First-principles data

O vacancy near the a-Al2O3/monolayer-MoS2 interface, 2.1 Å into the amorphous Al2O3 from interface 1, at a site bonded to 3 Al by TASK (remark: one site in one model; a metastable level in HSE06; not converged with the cell's size; the same calculation in HSE06 missed its lab check) -> E(+1/0) − Ev, 1L-MoS2 1.72 eV
V_O–H complex near the a-HfO2/1L-MoS2 interface, 1.1 Å into the amorphous HfO2 from interface 1 by HISS (remark: one site in one model; one charge is only metastable; includes a wider rearrangement of the stack; its depth differs with its charge; the same calculation in HSE06 missed its lab check) -> E(+1/-2) − Ev, 1L-MoS2 2.44 eV, E(-1/-2) − Ev, 1L-MoS2 2.49 eV
an O vacancy with added H near the interface of amorphous SiO2 on monolayer MoS2, 1.8 Å into the amorphous SiO2 from interface 1 by TASK (remark: one site in one model; a metastable level in HSE06; the passivant doesn't stay bonded at the defect; includes a wider rearrangement of the stack; an unsure charge correction; the same calculation in HSE06 missed its lab check) -> E(+3/+2) − Ev, 1L-MoS2 0.68 eV